Simulation summary

Compound & Case & Method & Remark & O K-edge onset energy (σ = 0.25 Mb) [eV] & Centre of gravity of the oxygen K-edge X-ray absorption spectrum over 528–548 eV [eV] & 1st peak energy in O K-XANES (of 3 peaks) [eV] & Position of the 2nd of 3 oxygen K-edge absorption peaks [eV] & Energy position of peak 3 of 3 in the O K-edge absorption spectrum [eV] \\
\hline
low-density amorphous InGaZnO4 (5.53 g/cm³) & O atom (neighbours Ga at 1.91 Å (which has 5 O), Zn at 1.92 Å (4 O), In at 2.13 Å (5 O)), pristine, quenched model 2, 1 eV broadening, energies calibrated against the measured ZnO peak & r2SCAN with half a core hole & such values missed their lab check; a learned potential made the glass & 531.24 & 539.06 & 534.3 & 540.8 & 544.5 \\